{"compound": "MnAl2O4 (manganese aluminate)", "space_group": "Fd-3m", "system": "using the MnV2O4 cell parameters", "method": "PBEsol", "largest spin moment on one atom [μB]": 4.307, "expt.": "unstrained MnAl2O4 (spinel, Fd-3m): ordered moment 3.7 μB (for Mn, neutron diffraction)"}
{"compound": "V2Ru3Sb4 (vanadium ruthenium antimonide)", "space_group": "P63/mmc", "method": "PBE", "largest spin moment on one atom [μB]": 1.190}
{"compound": "Nd2O2S (neodymium oxysulfide)", "space_group": "P-3m1", "method": "r2SCAN", "largest spin moment on one atom [μB]": 2.662}
{"compound": "Ba3BVO7", "space_group": "P63mc", "method": "r2SCAN", "largest spin moment on one atom [μB]": 0.000}